Crystal & Symmetry & System & Method & Remark & Result \\
\hline
OH-terminated α-cristobalite SiO$_{2}$(101) with 4.9 single Si-OH groups per nm² & - & band of the Si-O stretch of OH bonded to Si (2 modes per cell) at the reacting site after the step Ge-O-H* + Hf(NMe2)4 → Ge-O-Hf(NMe2)3* + HNMe2 (earlier: GeCl4 binds at O-H and loses Cl as HCl, then H2O replaces the grafted group's Cl with OH, releasing HCl (three times)), 1.6 nm² supercell & rev-vdW-DF2 & not checked against measurements; the product may have lower forms & IR intensity per cell with the field normal to the surface 75 km/mol \\
paraguanajuatite (Bi$_{2}$Se$_{3}$) & - & arsenic replacing selenium, 6c Wyckoff site, 3 Bi neighbors, mean distance 2.85 Å & r2SCAN+rVV10 with HSE06 band edges & a further charge may be stable; a charge may not be stable; this method missed its lab check & most positive stable charge state 5 e; lowest value of q among the stable charge states -1 e \\
Mo3Al & Pm-3n & Cr3Si-type structure, in shear on (001) along [110], other stresses relaxed & r2SCAN meta-GGA & - & stored elastic energy under 21% shear deformation 214.2 meV atom⁻¹; stored elastic energy under 24.5% shear deformation 282.7 meV atom⁻¹; stored elastic energy under 28% shear deformation 356.2 meV atom⁻¹; stored elastic energy under 31.5% shear deformation 432.1 meV atom⁻¹; stored elastic energy under 35% shear deformation 508.1 meV atom⁻¹; stored elastic energy under 38.5% shear deformation 580.6 meV atom⁻¹ \\
MoSe$_{2}$ (2H polytype, P63/mmc) containing 3.2×10²⁰ Br atoms per cm³ on 1% of its Se lattice sites & - & bulk layered structure, periodically repeated neutral impurities, r2SCAN+rVV10 lattice of the pure host, spin-orbit coupling not included & LAK on r2SCAN+rVV10 geometries & not checked against measurements; its carriers are neither clearly free nor bound & calculated mean in-gap impurity-band position ⟨E$_{IB}$⟩ − E$_{VBM}$ (majority spin) 1.02 eV; calculated onset of the in-gap majority-spin impurity band (VBM set to zero) 0.96 eV; calculated top of the majority-spin in-gap impurity band relative to the VBM 1.06 eV; electron occupancy of the in-gap impurity band in the majority-spin channel 51 %; Br-projected weight of the in-gap impurity band (majority spin) 5 %; fraction of the majority-spin in-gap impurity band localized on the nearest neighbors of Br 53 % \\
clean Si(100)-p(2×2) buckled-dimer surface after addition of 8.5 Br atoms per nm² & - & recoil ejection of SiBr3 from the surface, one run with SiBr$_{3}$ recoiling as a unit at an initial 2.623 eV along the outward normal, bound to the surface by 1 Si–Si bond, its Si starting 1.48 Å below the uppermost atom, 1.18 nm² supercell at 0 K & r2SCAN molecular dynamics & may be off, as the trajectory didn't conserve energy well & force pulling the SiBr$_{3}$ fragment back toward the surface at 39.58 fs 1.36 eV/Å; force pulling the SiBr$_{3}$ fragment back toward the surface at 83.3 fs 1.76 eV/Å; force pulling the SiBr$_{3}$ fragment back toward the surface at 146.89 fs 1.68 eV/Å; force pulling the SiBr$_{3}$ fragment back toward the surface at 293.96 fs -0.05 eV/Å; force pulling the SiBr$_{3}$ fragment back toward the surface at 484.74 fs 0.04 eV/Å \\
solid Mg(thf)(C5H5)2 & - & molecular crystal, space group C2/c, 2 formula units per primitive cell & PBE0-D4//rev-vdW-DF2 & the same calculation in rev-vdW-DF2 missed its lab check on differences between like compounds & magnitude of the static lattice energy (vibrations neglected) 115.6 kJ/mol; heat of sublimation at 298 K 108.6 kJ/mol; D4 dispersion contribution to the static sublimation energy 103.5 kJ/mol \\
Ru & P63/mmc & ordered alloy with Pt on 1 of 16 Ru sites, neutral Ru15Pt cell of symmetry P-6m2, in tension along [0001], other stresses relaxed & r2SCAN meta-GGA & - & separation of the neighboring ruthenium atoms pulled apart most under tensile loading to 10% strain 2.890 Å; separation of the neighboring ruthenium atoms pulled apart most under tensile loading to 12.5% strain 3.032 Å; separation of the neighboring ruthenium atoms pulled apart most under tensile loading to 15% strain 3.114 Å \\
amorphous In-Ga oxide (In:Ga = 1:1) & - & O atom (neighbours Ga at 1.97 Å (which has 6 O), In at 2.14 Å (6 O), In at 2.23 Å (6 O), In at 2.47 Å (5 O); 3.54 Å from the defect) at an O vacancy holding one H (charge -1; as H on metal; the missing O was bonded to 3 In and 1 Ga; nearest metals Ga at 1.7 Å, In at 2.0 Å, In at 2.4 Å, In at 2.7 Å and In at 2.9 Å) & r2SCAN meta-GGA & such values missed their lab check; a learned potential made the glass; the structure isn't a minimum in HSE06; it may ionize in a larger cell; metals trap two of the electrons, and in HSE06 such forms are almost never as stable as charge +1; the sign means little, as η is near 1 & nuclear quadrupole coupling constant C_Q of ¹⁷O 2.85 MHz; η (EFG) 0.93 \\
P on Si's site near the interface of SiO2 on Si0.75Ge0.25(001) strained to Si & - & 1.1 Å deep in the a-SiO$_{2}$ layer measured from interface 1, bonded to 4 O & HISS & one site in one model; shallow levels aren't counted & stable charge state across the Si$_{0.75}$Ge$_{0.25}$ band gap 1 e \\
the gas-phase oxidative addition Ru(CH3)Cp(CO) + H2O → RuH(CH3)Cp(OH)(CO) & - & - & PW6B95-D3(BJ)//ωB97X-D3(BJ) & the same calculation in ωB97M-V missed its lab check on transition metals' reaction enthalpies; the path may end in a higher isomer of the product & enthalpy change of the reaction at 298 K 18.4 kJ/mol \\
tetragonal Al$_{3}$Ta & I4/mmm, no. 139 & D022 lattice held at a constant hydrostatic tension of 2 GPa and strained in tension along [001], other stresses relaxed, stress and strain counted from the hydrostatically loaded state & DFT (PBEsol) & - & σ$_{true}$ at 1% tensile strain 2.55 GPa; σ$_{true}$ at 2.5% tensile strain 6.19 GPa; σ$_{true}$ at 5% tensile strain 11.7 GPa; σ$_{true}$ at 7.5% tensile strain 16.4 GPa; σ$_{true}$ at 10% tensile strain 20.4 GPa; σ$_{true}$ at 12.5% tensile strain 23.5 GPa \\
interstitial Zn near the interface of amorphous SiO2 on amorphous InGaZnO4 (model 2) & - & 0.0 Å into the amorphous InGaZnO4 from interface 1, bonded to 4 O at charge +2, Fermi level at the VBM of amorphous InGaZnO4, against hcp Zn & r2SCAN meta-GGA & one site in one model; includes a wider rearrangement of the stack; the defect moves or rebonds away from this site; not converged with the cell's size; not checked against measurements & E$_{form}$(q = +2) -3.07 eV \\
C on Si's site near the interface of SiO2 on Si3N4 & - & 1.8 Å into the amorphous SiO2 from interface 2, at a site bonded to 1 N + 3 O & r2SCAN meta-GGA & one site in one model; shallow levels aren't counted; includes a wider rearrangement of the stack; its depth differs with its charge & stable defect charge at E$_{F}$ − E$_{V}$ = 0, with E$_{V}$ that of a-Si$_{3}$N$_{4}$ 0.00 e; thermodynamically stable charge state for E$_{F}$ at the a-Si$_{3}$N$_{4}$ CBM -2 e \\
trigonal Al$_{3}$Ni$_{2}$ & P$\bar{3}$m1, no. 164 & vacancy-mediated manganese diffusion, on the Al sublattice, in a pair with one Al vacancy & PBEsol on r2SCAN geometries & the same calculation in r2SCAN missed its lab check; an upper bound & activation energy of diffusion at a fixed vacancy concentration 0.67 eV \\
P-4m2 Si$_{3}$Ge with 7.5×10²⁰ O atoms/cm³ occupying 6.25% of the Ge positions & - & ordered alloy, periodic array of neutral dopants, at the undoped r2SCAN lattice, site symmetry mm2, no spin-orbit coupling & TASK on r2SCAN geometries & not checked against measurements & doping-induced conduction band edge shift (aligned at the host cores) 0.222 eV; spectral weight P$_{Km}$(k) of the conduction band edge state 84 %; oxygen character of the conduction band edge 3.3 % \\
SiH3Cl adsorbed on Ni/Si-terminated NiSi(111) precovered with 1.3 iPr-amd per nm² & - & 1.54 nm² cell, iPr-amd: N,N'-diisopropylacetamidinate & RPBE//rev-vdW-DF2 & the same calculation in rev-vdW-DF2 missed its lab check on clean surfaces; an adsorbed state may be short-lived; the clean surface's cell may differ in width & adsorption energy relative to that on the clean surface (positive = destabilized) -0.03 eV \\
pristine In$_{0.5}$Ga$_{0.5}$As(110) & - & surface As atom (bonded to 2 Ga and In, and to Si of the adsorbate; 0.5 Å below the adsorbate-free surface's top heavy atom) beside reacted SiCl4 (split into Cl3Si (on As) and Cl (on Ga)), adsorbed at a surface density of 0.69 × 10¹⁴ per cm² & r2SCAN on r2SCAN+rVV10 geometries & the alloy is an ordered stand-in; other products may be lower & net Bader charge of the arsenic atom in the ground state -0.79 e; Bader charge on As in the core-hole state, including the charge of the hole -0.94 e \\
pristine anatase TiO$_{2}$(101) & - & ordered monolayer of the carboxylic acid C12H24O3 (R-COOH → RCOO* + H*, R = 11-hydroxyundecyl, H* on a surface anion), Γ = 2.58 molecules nm⁻², 1/cell & r2SCAN+rVV10 on rev-vdW-DF2 geometries & this kind of calculation missed its lab check; such changes were mostly too negative & work function change upon coating (vacuum level shift, no band bending) -1.26 eV \\
gas-phase ion-pair formation e⁻ + TiF3(NMe2) → TiF3⁻ + NMe2⁺ (rearranged) + e⁻ & - & - & ωB97M-V//ωB97X-D3(BJ) & not checked against measurements; unsure, as CCSD(T) disagrees & thermochemical threshold at 0 K 7.71 eV \\
single antimony adatom at the B-type step edge, with its triangular microfacet, on silver (111) & - & - & transition-state theory on PBEsol with r2SCAN+rVV10's prefactor & the same calculation in r2SCAN+rVV10 missed its lab check on barriers; only a scale, as the barrier is under 3 kT & terrace diffusion hop rate per path at 25 °C 2.6e+11 s⁻¹; terrace diffusion hop rate per path at 100 °C 3.8e+11 s⁻¹; terrace diffusion hop rate per path at 250 °C 5.9e+11 s⁻¹; terrace diffusion hop rate per path at 400 °C 7.6e+11 s⁻¹ \\
monoclinic ZrO$_{2}$ & P2$_{1}$/c, no. 14 & lead replacing zirconium, charge -1, spin 1/2, about C1 symmetry, nucleus: O with 3 Zr at 2.13 to 2.23 Å and 1 Pb at 2.38 Å, 2.38 Å from the atom with the most spin & HSE06 hybrid DFT & this charge is never the stable one & p-orbital spin population in the atom's PAW sphere 0.054 electrons \\
MoBr$_{4}$* → MoBr$_{3}$* + Br* on Mo(110) precovered with 23.2 B/nm² & - & 1.12 nm² surface supercell & RPBE//rev-vdW-DF2 & no saddle was found on the path & energy of the highest point on the proposed path relative to the gas-phase reactant 0.32 eV \\
third saddle point on the path by which H$_{3}$PO$_{4}$ cleaves the Si–N bond of the silicon nitride model compound SiF$_{3}$-NHSiH$_{3}$ in water & - & no further explicit waters, etchant at 1 mol/L, associative path; at this point: Si-N breaks and H transfer & ωB97M-V/SMD//B3LYP-D4 & - & Si–N(leaving group) Wiberg bond index 0.04; IAO atomic charge at the Si centre 2.15 e; IAO atomic charge on the departing N atom -1.03 e \\
cubic FeCo & Pm$\bar{3}$m, no. 221 & shear plane (110), shear direction [1$\bar{1}$1], remaining stresses zero & DFT (PBEsol) & - & bond length d of the most stretched Co–Co pair at a shear strain of 0% 2.802 Å; bond length d of the most stretched Co–Co pair at a shear strain of 1.4% 2.822 Å; bond length d of the most stretched Co–Co pair at a shear strain of 3.5% 2.854 Å; bond length d of the most stretched Co–Co pair at a shear strain of 7% 2.912 Å; bond length d of the most stretched Co–Co pair at a shear strain of 10.5% 2.975 Å; bond length d of the most stretched Co–Co pair at a shear strain of 14% 3.043 Å \\
a bilayer of PtSSe (Se-Pt-S from the bottom) on PtS2 with its upper layer shifted 1/6 of the cell's long diagonal from AbC CaB stacking & - & sites lettered from the bottom, anions in capitals, strained to a common lattice, AbC AbC is at 1/3 & r2SCAN+rVV10 & not checked against measurements & energy difference ΔE from the AbC AbC configuration 59.60 meV per unit cell; interlayer distance between facing atomic planes 3.481 Å; out-of-plane potential difference (top minus bottom, in vacuum) -629.0 mV \\
2×2 In adatom structure of clean InN(000$\bar{1}$) & - & reaction In(CH3)3(g) → In(CH3)2* + CH3* (dissociative adsorption; In(CH3)2 goes to the N rest atom and CH3 to the In adatom) at an adatom and the nearest rest atom (bare In and bare N), surface cell area 1.30 nm² & r2SCAN+rVV10 & not checked against measurements & adsorption energy of the reactant before it reacts (negative values mean binding) -2.56 eV; reaction energy from separated reactants to product -3.35 eV \\
clean Au(111) single-crystal surface & - & ordered monolayer of the phosphonic acid C6H7O3P (R-PO(OH)2 → RPO3* + H2, R = phenyl), Γ = 4.58 molecules nm⁻², 2/cell & optB88-vdW on rev-vdW-DF2 geometries & not checked against measurements; without the herringbone reconstruction & energy change per molecule on reaction of the gas with the uncoated surface (negative if energy is released) 0.64 eV \\
gaseous In(allyl) & - & name: (allyl)indium & G0W0@ωB97X-D3(BJ)//ωB97X-D3(BJ) & not checked against measurements; a structure keeps a stray imaginary mode & IE of occupied level 8, numbered from the top with degenerate levels merged 18.3 eV; IE of occupied level 9, numbered from the top with degenerate levels merged 21.3 eV; IE of occupied level 10, numbered from the top with degenerate levels merged 23.8 eV; IE of occupied level 11, numbered from the top with degenerate levels merged 25.0 eV \\
gas-phase dissociative ionization e⁻ + Ru(allyl)Br(CO) → Ru(allyl)Br⁺ + CO + 2 e⁻ & - & - & CCSD(T)//ωB97X-D3(BJ) & not checked against measurements; some of this molecule's thresholds have a large triples correction; a ground state's spin is unsure & thermochemical threshold at 0 K 10.02 eV \\
diamond-cubic Ge & Fd-3m & Al on Ge's site next to In on Ge's site, net spin 0 μB at charge 0 and 1 μB at charge -1 & HISS & the pair isn't bound at some charges; such barriers missed their lab check, and real ones can be far lower & Marcus barrier for electron capture in charge state 0 0.56 eV; ΔE$_{b}$ for h⁺ capture (Marcus), initial charge state -1 0.00 eV \\
aqueous complexation reaction [Pt(C$_{3}$H$_{4}$N$_{2}$)(H$_{2}$O)$_{3}$]2+ + C$_{3}$H$_{4}$N$_{2}$ = [Pt(C$_{3}$H$_{4}$N$_{2}$)$_{2}$(H$_{2}$O)$_{2}$]2+ + H$_{2}$O & - & ligand, in any protonation state: pyrazole & PBE0-D3(BJ)/SMD//B3LYP-D4 with 12 explicit outer waters & the same calculation in ωB97M-V/SMD missed its lab check; the method's mean absolute error on like measurements is 3.3 log units & base-10 logarithm of the binding constant K at 25 °C 11.6 \\
Si$_{0.5}$Ge$_{0.5}$(100) 2×1 with a single Cl bonded to each dimer atom & - & etch step (*Ge)2SiCl2 + Cl(g) → (*Ge)SiCl3 + *Ge• (Cl• breaking the Si-Ge back bond, from the Si side; once the site has reacted with 1 Cl2), initial first coordination shell of one Si: Cl at 2.03, 2.09 Å and Ge at 2.37, 2.43 Å, in-plane cell area 1.22 nm² & r2SCAN+rVV10 & includes the strain of a crowded layer; one random arrangement of the alloy; the saddle covers only a later part of the step; the saddle may be that of another motion; without the halogen atom's spin-orbit coupling & ZPE correction to the transition-state energy (vs. separated reactants) 0.00 eV \\